Computed values

* pristine Ir(111), surface Ir atom (bonded to 9 Ir, and to Cl and Mo of the adsorbate; 0.1 Å above the adsorbate-free surface's top heavy atom) beside the adsorbed product of the step MoO2Cl2 → MoOCl2* + O*, adsorbed at a surface density of 0.98 × 10¹⁴ per cm²: PBEsol ΔSCF on r2SCAN+rVV10 geometries (remark: its lab check passed, but had no case like this; the product may have lower forms) core-level Ir 4f7/2 binding energy (from the Fermi level, calibrated to one measured line) 60.59 eV, core-level Ir 4f7/2 binding-energy shift (relative to the substrate's own line) -0.22 eV
* aluminum nitride, Y_{Al}–N_{i} center, q = +2, S = 1/2, approximately C1 symmetry: HSE net spin on all the Al atoms 0.07 electrons, net spin on all the N atoms 0.92 electrons, net spin on all the Y atoms 0.01 electrons
* Cl-covered Au(100) at a coverage of 8.9 Cl atoms/nm², starting from the clean surface, reaction HCl(g) → Cl(surface) + 1/2 H2(g), A = 1.34 nm² per surface cell: r2SCAN+rVV10 (remark: this method missed its lab check; a rebuilt layer, which a real surface needn't reach) mean reaction energy (from zero up to this coverage) -0.21 eV
* bare α-Al2O3(0001), reaction Al* + SnCl4(g) → [1 Sn in Al's place, with 1 Cl adsorbed]* + AlCl3(g) at a top Al atom (originally bonded to 3 O), 1.37 nm² cell: HSE06-D3(BJ)//r2SCAN+rVV10 (remark: not checked against measurements) reaction energy of the conversion 0.55 eV
* HZO in P2_1, Cd_{Hf} center, atomically ordered alloy, each species in equilibrium with its pure elemental phase: r2SCAN with HSE06 band edges (remark: not checked against measurements) formation energy with Fermi level in mid gap 7.70 eV, most stable charge with Fermi level in mid gap -2 e
* (10-10) face of GaN, capped with one F per top-layer Ga and one H per top-layer N, after adsorbing 1.0 HF per nm², A = 0.99 nm² per surface cell: rev-vdW-DF2//r2SCAN+rVV10 shift of the vacuum level from the unmodified surface (against the potential deep in the slab) 0.06 eV
* β-gallium oxide, C_{O}–V_{O} center, on O bonded to 3 Ga at 1.91 Å on average and O bonded to 4 Ga at 2.01 Å on average, magnetization 1 μB per cell at charge +1 and 0 μB per cell at charge 0, not the lowest-energy form at charge +1: r²SCAN (remark: one charge is never the lowest (negative U); such barriers missed their lab check, and real ones can be far lower) classical capture barrier from the configuration-coordinate curves (electron capture at charge +1) 0.01 eV, Marcus capture barrier (electron capture at charge +1) 0.02 eV
* a-InGaO (In:Ga = 2:1), O atom (bonded to 3 In and 1 Ga at 1.88 to 2.55 Å), quenched sample no. 7, free of defects: HSE06 on r2SCAN geometries (remark: such values missed their lab check; a learned potential made the glass) quadrupole coupling C_Q of ¹⁷O -2.97 MHz
* otherwise H-covered Ge(001)-2×1, reaction SnCl4(g) → SnCl3* + Cl* (dissociative adsorption) at the two atoms of one dimer (bare Ge and bare Ge), 2.56 nm² cell: HSE06-D3(BJ)//r2SCAN+rVV10 (remark: not checked against measurements) reaction energy (from the separated reactants to the product) -2.91 eV
* Cu(100) with subsurface interstitial N, nitrogen overlayer of 5.1 atoms/nm² (3 per cell), most loosely bound atom at its most stable interstitial site within a depth of 2.15 Å, others left adsorbed: r2SCAN+rVV10 on rescaled rev-vdW-DF2 geometries (remark: the same calculation in rev-vdW-DF2 missed its lab check on pure metals; reference state: metastable, as a structure with two adatoms bonded lies lower) energy relative to N on the surface 0.97 eV
* bare GaAs(110), band of the torsion of CH3 bonded to N (one mode per cell) at the reacting site after the step SiMe3(NMe2) → SiMe3* + NMe2*, A_cell = 1.4 nm²: r2SCAN+rVV10 (remark: not checked against measurements; the product may have lower forms) infrared intensity (per cell, field normal to the surface) 0.1 km/mol
* second transition state in the aqueous cleavage of the Sn-O bond of Sn(OH)3-OGa(OH)2(H2O) (a cluster model of an oxide of In, Ga, Zn or Sn, such as IGZO or ITO) by HF, 3 further explicit waters, etchant at 1 mol/L, a path on which the metal first binds the new group; at this point: Sn-O breaks and H transfer: B3LYP-D4/C-PCM Sn-O distance (bond to the leaving group) 3.400 Å, magnitude of the imaginary frequency 48 cm-1
* amorphous InGaZnO4 surface with 6.9 OH groups per nm², band of the O-H stretch of OH bonded to Ga and In (one mode per cell) at the reacting site before the step O-H* + TiCl4 → O-TiCl3* + HCl, A_cell = 1.2 nm²: r2SCAN+rVV10 (remark: such values missed their lab check in r2SCAN+rVV10; one small patch, and a learned potential made the glass) harmonic wavenumber 3772 cm-1, anharmonic wavenumber (Morse estimate) 3586 cm-1, harmonic wavenumber with D in place of H 2746 cm-1
* β-Si3N4(0001) covered with NH2 (6.0 nm⁻²) and NH (6.0 nm⁻²), band of the bend of NH bonded to two Si (the lower in wavenumber of 2 such; one mode per cell) at the reacting site before the step N-HfCl(NH2)2* + NH3 → N-Hf(NH2)3* + HCl (earlier: HfCl4 binds at N-H and loses Cl as HCl, then NH3 replaces the grafted group's Cl with NH2, releasing HCl (twice)), A_cell = 1.5 nm²: GGA-PBEsol (remark: not checked against measurements; less sure, as it couples to atoms that were held; rough, from few k-points) infrared intensity (per cell, summed over both in-plane directions) 210 km/mol
* amorphous SiO2 surface with 4.1 OH groups per nm², band of the O-C stretch of CH3 bonded to O (mixed with the Si-O stretch of O bonded to Hf and Si; 2 modes per cell) at the reacting site after the step O-H* + O-Hf(OMe)3* → (O)2Hf(OMe)2* + MeOH (earlier: Hf(OMe)4 monomer binds at O-H and loses OMe as MeOH), A_cell = 1.5 nm²: GGA-PBEsol (remark: not checked against measurements; one small patch, and a learned potential made the glass; the product may have lower forms; rough, from few k-points) infrared intensity (per cell, summed over both in-plane directions) 520 km/mol
* rhodium aluminide in Pm-3m, shear plane (110), shear direction [001], remaining stresses zero: r²SCAN (remark: past the first instability in r2SCAN) stiffness of the softest long-wavelength acoustic wave (at 21% shear strain) 21.4 GPa, stiffness of the softest long-wavelength acoustic wave (at 24.5% shear strain) 2.1 GPa